First-principles data

DFT-HSE06 gives Ba2Cr2Ti4O13 (space group C2/m) a calculated direct band gap of 3.74 eV, a density of 4.93 g/cm3 and an energy relative to competing phases of 2 meV per atom. DFT-HSE06 gives Ag2HgSiO4 (space group Fmm2) a calculated direct band gap of 1.55 eV.